Simulation summary

Calculations on a neutral vacant yttrium site in Al3NiY3Ge2 (No. 157) (27-atom cell, from the pure elements) with DFT-HSE06 (remark: doubtful: it includes the strain energy of another functional's geometry) yield an E_f of 3.19 eV.
Calculations on a neutral vacant germanium site in Ni2FeGeO6 (No. 146) (40-atom cell, from the pure elements) with MS1 (remark: doubtful: it includes the strain energy of another functional's geometry) yield an E_f of 5.60 eV.
Calculations on a neutral vacant indium site (12-fold site) in In5CoYb (No. 123) (28-atom cell, from the pure elements) with PET-OMat-S (machine-learned potential) yield an E_f of 0.84 eV.
With DFT-r2SCAN, we obtain for a neutral vacant titanium site (6-fold site) in SnTi4N2O (No. 187) (32-atom cell, from the pure elements) an E_f of 1.42 eV.
With PBEsol+D3, we obtain for neutral interstitial silver in AgRbCsSb (No. 11) (32-atom cell, from the pure elements) (remark: doubtful: it includes the strain energy of another functional's geometry) an E_f of 1.86 eV.
With r²SCAN+SOC, we obtain for neutral interstitial gallium in GaZn3Sr4 (No. 25) (32-atom cell, from the pure elements) (remark: doubtful: it includes the strain energy of another functional's geometry) an E_f of 0.07 eV.
With SevenNet-0 (machine-learned potential), we obtain for a neutral vacant germanium site (site 3 of 6) in ordered Sn0.25Si0.25Ge0.5 (No. 25) (32-atom cell, from the pure elements) an E_f of 1.50 eV.
Calculations on a neutral vacant potassium site in K2B2Se7 (No. 2) (44-atom cell, from the pure elements) with DFT-r2SCAN yield an E_f of 3.60 eV.